Calculated properties

formula	symmetry	method	bulk modulus [GPa]	experimental value
rhombohedral ZnSiN<sub>2</sub>	R3m, No. 160	PET-OMAD-S+D3(BJ) (machine-learned potential)	191	-
tetragonal Hf<sub>5</sub>Au	P4/mmm, No. 123	MACE-MPA-0 (machine-learned potential)	121	-
hexagonal CaO	P6<sub>3</sub>/mmc, No. 194	PBEsol	111	CaO (lime, Fm-3m): bulk modulus = 105.9 GPa (adiabatic, ultrasonic)
monoclinic In<sub>2</sub>Ga<sub>2</sub>S<sub>3</sub>Se	Cm, No. 8	rVV10	31	-
Sn3Ge8Pb	P3m1	GFN1-xTB (tight binding)	62	-
orthorhombic Cu<sub>5</sub>Si	Cmmm, No. 65	SevenNet-0 (machine-learned potential)	138	-
Ag2CoSn	P63/mmc	MACE-MPA-0 (machine-learned potential)	87	-
tetragonal TiAuAl<sub>2</sub>	P4/mmm, No. 123	PBEsol	136	-
tetragonal Cs<sub>2</sub>GeCl<sub>4</sub>Br<sub>2</sub>	I4/mmm, No. 139	PET-MAD-S 1.6 (machine-learned potential)	12	-
orthorhombic Li<sub>2</sub>TaNbO<sub>6</sub>	Amm2, No. 38	PBEsol	73	-
cubic NbRhCu<sub>4</sub>	F-43m, No. 216	PBEsol	211	-
tetragonal ZrIn<sub>2</sub>Ga	P4/mmm, No. 123	PBEsol	91	-
Li2TlAsCl6	R-3	MACE-MPA-0 (machine-learned potential)	17	-
CoNiCuSn2	P3m1	PBEsol	141	-
orthorhombic Cs<sub>3</sub>TaO<sub>2</sub>S<sub>2</sub>	Imm2, No. 44	PET-OMat-S (machine-learned potential)	11	-
AgCoP	P4/nmm	PET-OMat-S (machine-learned potential)	114	-